Calculations on a Zn atom (bonded to 5 O; 3.37 Å from the defect) at an O vacancy holding two H (charge +2; as one H on metal and a hydroxyl; the missing O was bonded to 4 In; nearest metals In at 2.1 Å, In at 2.3 Å, In at 2.5 Å, In at 2.6 Å and Ga at 3.3 Å) in amorphous indium gallium zinc oxide with an atomic ratio of In:Ga:Zn = 4:1:1 with LAK on r²SCAN geometries (remark: such values missed their lab check; a learned potential made the glass) yield a ⁶⁷Zn quadrupolar coupling constant C_Q of -14.1 MHz. With HSE06 on r²SCAN geometries, we obtain for a Zn atom (bonded to 4 O at 1.85 to 2.10 Å) in amorphous indium gallium zinc oxide with an atomic ratio of In:Ga:Zn = 1:4:1 (melt-quench model no. 3, without defects) (remark: such values missed their lab check; a learned potential made the glass) a ⁶⁷Zn quadrupolar coupling constant C_Q of -35.4 MHz. With LAK on r²SCAN geometries, we obtain for a Zn atom (bonded to 6 O; 3.85 Å from the defect) at an O vacancy (charge +2; the missing O was bonded to 2 Ga and 2 Zn; nearest metals Ga at 1.9 Å, Zn at 2.2 Å, Zn at 2.3 Å, Ga at 3.3 Å and Zn at 3.6 Å) in amorphous Ga-Zn oxide (Ga:Zn = 1:1) (remark: such values missed their lab check; a learned potential made the glass; includes a lasting rearrangement of the glass) a ⁶⁷Zn quadrupolar coupling constant C_Q of 13.0 MHz. Calculations on a Zn atom (bonded to 4 O; 3.89 Å from the defect) at an O vacancy (charge 0; the missing O was bonded to 2 Ga and 2 Zn; nearest metals Ga at 1.5 Å, Ga at 1.6 Å, Zn at 2.5 Å, Zn at 2.8 Å and Zn at 3.3 Å) in amorphous indium gallium zinc oxide with an atomic ratio of In:Ga:Zn = 1:1:4 with LAK on r²SCAN geometries (remark: such values missed their lab check; a learned potential made the glass; includes a lasting rearrangement of the glass) yield a ⁶⁷Zn quadrupolar coupling constant C_Q of -11.4 MHz.